Computed values

wurtzite zinc(II) oxide, substitutional Ni on the Zn site (NiZn) by the study of a defect in HSE06 (with r²SCAN's lattice and size correction) → defect emission band maximum from the HSE06 hybrid functional 0.57 eV, HSE06 classical barrier for carrier capture ΔEb 0.08 eV